## Zr4AlSnC2 (space group P-6m2)
r2SCAN results
average volume per atom: 17.7 Å3/atom

## Ge3Si13 (space group P1), (131) surface
r2SCAN results
remark: may be polar
surface energy per unit area: 1.58 J m-2

## BiIn3Te4 (space group I4/mmm)
r2SCAN+rVV10 results
surface energy γ of the lowest-energy face in its most stable termination: 0.33 J m-2
work function of the most stable termination of the lowest-energy surface: 4.55 eV

## Cd₃BeS₄ (space group I-42m, No. 121)
r2SCAN results
density: 4.47 g cm⁻³
E_hull (compound itself excluded from the hull): 32 meV per atom
cohesive energy (E_coh): 3.23 eV atom⁻¹